With TASK, we obtain for interstitial H near the interface of Si3N4 on the polar faces of GaN (depth 2.7 Å in amorphous Si3N4 from interface 1 (Ga-polar (0001) GaN/a-Si3N4), q = +2: bonded to 1 N, q = -1: bonded to 1 Si) (remark: one site in one model; one charge is only metastable; the defect moves or rebonds away from this site; the same calculation in HSE06 missed its lab check) a transition level above valence band of GaN (+2/+1) of -0.81 eV.
With TASK, we obtain for an N vacancy plus S close to the interface between SiO2 and a polar face of GaN (SiO2/GaN interface 1, gallium-polar (0001) orientation of the GaN, 1.3 Å into the GaN) (remark: one site in one model; the same calculation in HSE06 missed its lab check) a transition level above valence band of GaN (0/-1) of 2.93 eV.